crystal, space group, case, method, remark, result
Al4B3P3As4, R3m, "neutral vacancy on the P sublattice (site 1 of 3), 56-site supercell", BEEF-vdW, doubtful, net spin magnetic moment per cell 1 μB
InGa2Al2Sb5, Cm, -, GGA-PBEsol, -, directional harmonic mean hole mass ⟨1/mh*⟩⁻¹ 0.081 m_0; polycrystalline shear modulus in the Voigt-Reuss-Hill approximation 27.95 GPa; Hill Young's modulus EH 70.78 GPa; isotropic Poisson ratio (VRH) 0.266; Vickers hardness (empirical model) 4.220 GPa
CaHgBr2, R-3m, "(11-20) surface, 4.1 Å film", HISS, -, ionization energy 6.12 eV
Cs2PdH2, Pnnm, "neutral vacancy on the Cs sublattice, 30-atom simulation cell, with respect to the elemental phases", mBEEF, doubtful: it includes the strain energy of another functional's geometry, E_form 2.40 eV
Ga2Al, P4/mmm, "(001) surface, t_film = 12.2 Å", HSE, -, calculated band gap 0.00 eV
CdZnSSe, Pmn21, "(100) surface, 8.1 Å film", GGA-PBEsol, -, ionization energy 5.96 eV
ZrAuCu, P-6m2, "(11-20) surface, t_film = 13.4 Å", HSE, -, WF 4.22 eV
FeCo3Pt4Ni6, Pm, -, GGA-PBEsol, -, net magnetization 0.94 μB per atom
Mg3Cd2Zn2O7, Cm, "neutral vacancy on the Zn sublattice (site 1 of 2), 42-site supercell", r²SCAN, -, net spin magnetic moment per cell 2 μB; max. atomic spin moment ms 0.476 μB
ScHfIrPd, F-43m, "(110) surface, t_film = 4.6 Å", HISS+SOC, doubtful: it includes the strain energy of another functional's geometry, specific surface energy 1.57 J m⁻²
BaPd2Ag4, I4/mmm, "(100) surface, 7.0 Å film", r²SCAN, -, specific surface energy 0.82 J m⁻²
Mg2CuNiGe2, Ibam, "(010) surface, 6.2 Å film", GGA-PBEsol, -, calculated band gap 0.00 eV
W2Cr, Cmcm, "(001) surface, t_film = 4.3 Å", r²SCAN, -, WF 4.64 eV
Zr2TaMoC4, P1, "neutral H interstitial, 32-atom cell, from the pure elements", r2SCAN+SOC, doubtful: it includes the strain energy of another functional's geometry, E_form 0.93 eV
Y4Rh3Au, P4/mmm, "La dopant on an Y site (13-fold site), 1 out of 16", GGA-PBEsol, -, substitution energy E_sub 0.52 eV
WSi7GeC7, Cm, far pair, SevenNet-0 (machine-learned potential), "doubtful: the cells may differ in a second way, such as a distortion that only some of them made, so their differences needn't come from the stated change", energy change ΔE on forming the pair from isolated defects -0.410 eV
Pb5S3Se2, C2/m, "N dopant on a S site (site 1 of 2), 1 out of 9", r²SCAN, -, calculated largest energy gap near the Fermi level 0.379 eV; calculated energy gap between occupied and unoccupied states 0.000 eV
ZrTaSe2Te2, P-3m1, "Nb dopant on a Ta site, dopant: Nb, 25%", LDA (VWN), -, electronic density of states near the Fermi level (within about 0.4 eV) 0.416 states/eV per atom
ScAu2Zn, Fm-3m, "Nb substituting for Sc, 25% Nb", GGA-PBEsol, -, electronic density of states near the Fermi level (within about 0.4 eV) 0.468 states/eV per atom
Rb6Zn3PTe5, P-1, dopants on mutually distant sites, TPSSh, -, calculated largest energy gap near the Fermi level 1.458 eV; calculated energy gap between occupied and unoccupied states 0.927 eV; net spin magnetic moment per cell 2 μB; max. atomic spin moment ms 0.335 μB
BaLaTe2, R-3m, -, HSE, doubtful: it includes the strain energy of another functional's geometry, ΔEf -1.90 eV/atom
In5AlAs3Sb3, Amm2, -, TM, -, calculated band gap 0.00 eV
tungsten diarsenide, C2/m, "Ta dopant on a W site, dopant: Ta, 16.7%", v2-sregTM, -, electronic density of states near the Fermi level (within about 0.4 eV) 0.420 states/eV per atom
Rb2LiAlH6, P-3m1, "neutral vacancy on the Li sublattice, 60-atom simulation cell, with respect to the elemental phases", r²SCAN, -, E_form 3.15 eV